{"formula": "Sc5Rh2Al4", "sg": "Pbam", "xc": "DFT (r2SCAN)", "volume [Å³/atom]": 18.6}
{"formula": "Mg2 Ru1 Si2", "sg": "C2/m", "xc": "DFT (r2SCAN)", "volume [Å³/atom]": 16.8}
{"formula": "Ca3Al3N5", "sg": "P-1", "xc": "r2SCAN+rVV10", "volume [Å³/atom]": 13.1}
{"formula": "KSmP2S6", "sg": "P21", "xc": "r2SCAN+rVV10", "volume [Å³/atom]": 23.5}